{"formula": "AsSbSeTe2", "case": "two-dimensional (2D) nanosheet", "xc": "GGA-PBE", "remark": "doubtful", "E_vac − E_CBM [eV]": 4.62}
{"formula": "SnSe2", "case": "sheet", "xc": "r²SCAN", "E_vac − E_CBM [eV]": 5.31}
{"formula": "Bi2CdSe4", "case": "two-dimensional (2D) nanosheet", "xc": "GGA-PBEsol", "E_vac − E_CBM [eV]": 5.02}
{"formula": "gallium(II) selenide", "case": "two-dimensional (2D) nanosheet", "xc": "r²SCAN", "E_vac − E_CBM [eV]": 3.58}
{"formula": "SSeSn", "case": "two-dimensional (2D) nanosheet", "xc": "GGA-PBE", "remark": "doubtful", "E_vac − E_CBM [eV]": 5.80}
{"formula": "stannic oxide", "case": "two-dimensional (2D) nanosheet", "xc": "r²SCAN", "remark": "doubtful", "E_vac − E_CBM [eV]": 5.20}
{"formula": "In2SSb2Te5", "case": "two-dimensional (2D) nanosheet", "xc": "optB88-vdW", "remark": "doubtful", "E_vac − E_CBM [eV]": 5.14}
{"formula": "S3SeW2", "case": "two-dimensional (2D) nanosheet, -1% uniaxial strain in its plane, at right angles to a shortest lattice vector", "xc": "HSE", "remark": "doubtful", "E_vac − E_CBM [eV]": 3.20}
{"formula": "zirconium(IV) sulfide", "case": "two-dimensional (2D) nanosheet", "xc": "LDA", "E_vac − E_CBM [eV]": 5.58}
{"formula": "MoS6W2", "case": "two-dimensional (2D) nanosheet, +0.5% biaxial strain in its plane", "xc": "rVV10", "E_vac − E_CBM [eV]": 4.12}
{"formula": "SiP", "case": "sheet, -1% biaxial strain in its plane", "xc": "GGA-PBEsol", "E_vac − E_CBM [eV]": 3.92}
{"formula": "tin(II) chloride", "case": "two-dimensional (2D) nanosheet", "xc": "HSE03", "E_vac − E_CBM [eV]": 4.09}
{"formula": "Br6Mg2Sn", "case": "two-dimensional (2D) nanosheet, -0.8% biaxial strain in its plane", "xc": "GGA-PBEsol", "E_vac − E_CBM [eV]": 3.38}
{"formula": "AsSbSTe2", "case": "sheet, -1% biaxial strain in its plane", "xc": "GGA-PBE", "E_vac − E_CBM [eV]": 3.99}
{"formula": "HfS2Se2Zr", "case": "two-dimensional (2D) nanosheet", "xc": "WC", "E_vac − E_CBM [eV]": 5.34}
{"formula": "S6Sn2Ti", "case": "two-dimensional (2D) nanosheet, -1.5% biaxial strain in its plane", "xc": "LDA", "E_vac − E_CBM [eV]": 5.95}
{"formula": "SSe3W2", "case": "two-dimensional (2D) nanosheet", "xc": "WC", "remark": "doubtful", "E_vac − E_CBM [eV]": 3.75}
{"formula": "cuprous bromide", "case": "two-dimensional (2D) nanosheet", "xc": "rSCAN", "E_vac − E_CBM [eV]": 3.46}
{"formula": "molybdenum(IV) oxide", "case": "two-dimensional (2D) nanosheet", "xc": "GGA-PBEsol", "E_vac − E_CBM [eV]": 5.67}
{"formula": "Hf2S6Ti", "case": "two-dimensional (2D) nanosheet", "xc": "rev-vdW-DF2", "E_vac − E_CBM [eV]": 5.72}
{"formula": "Bi2SrTe4", "case": "two-dimensional (2D) nanosheet", "xc": "GGA-PBE", "E_vac − E_CBM [eV]": 4.32}
{"formula": "MgCdCl4", "case": "sheet, +1% uniaxial strain in its plane, at right angles to a shortest lattice vector", "xc": "HSE06@PBE", "E_vac − E_CBM [eV]": 3.12}
{"formula": "SbScSeTe2", "case": "two-dimensional (2D) nanosheet", "xc": "GGA-PBEsol", "remark": "doubtful", "E_vac − E_CBM [eV]": 4.67}
{"formula": "cadmium(II) bromide", "case": "two-dimensional (2D) nanosheet, on the lattice of CdCl2", "xc": "r²SCAN", "E_vac − E_CBM [eV]": 3.40}
{"formula": "germanium monoselenide", "case": "two-dimensional (2D) nanosheet", "xc": "GGA-PBE", "E_vac − E_CBM [eV]": 3.39}
{"formula": "nickel dichloride", "case": "two-dimensional (2D) nanosheet", "xc": "GGA-PBE", "E_vac − E_CBM [eV]": 5.47}
{"formula": "MoS3Se3W2", "case": "two-dimensional (2D) nanosheet, +1% biaxial strain in its plane", "xc": "PBE0@PBE", "remark": "doubtful", "E_vac − E_CBM [eV]": 3.20}
{"formula": "MoS2Se2W", "case": "two-dimensional (2D) nanosheet, +0.8% biaxial strain in its plane", "xc": "GGA-PBEsol", "remark": "doubtful", "E_vac − E_CBM [eV]": 3.89}
{"formula": "HfSeTe", "case": "sheet", "xc": "HSE03", "E_vac − E_CBM [eV]": 4.67}
{"formula": "HgS2SeTa", "case": "two-dimensional (2D) nanosheet", "xc": "GGA-PBEsol", "E_vac − E_CBM [eV]": 4.45}
{"formula": "chromium disulfide", "case": "two-dimensional (2D) nanosheet", "xc": "GGA-PBEsol", "E_vac − E_CBM [eV]": 4.95}
{"formula": "Se6Sn2Ti", "case": "two-dimensional (2D) nanosheet, +1.5% uniaxial strain along a shortest lattice vector", "xc": "LAK", "E_vac − E_CBM [eV]": 5.58}